Computed values

Compound; System; Theory; Remark; log10 uptake rate on Ru(0001) minus log10 uptake rate on SiO₂ at 250 °C
clean Ru(0001) compared with amorphous SiO₂ with an OH density of 4.1 nm⁻²; initial uptake of MoOF4 with no inhibitor, partial pressure of the precursor: 10 Pa; transition-state theory on optB88-vdW//r2SCAN+rVV10 (no better than guessing on published processes); "r2SCAN+rVV10 missed its lab check on sticking probabilities; first steps on ideal surfaces, not a film's selectivity; one patch of a glass that a learned potential made; the slab has a lower form; this approach missed its lab check on selectivity; uptake on Ru(0001) may be too high"; 0.1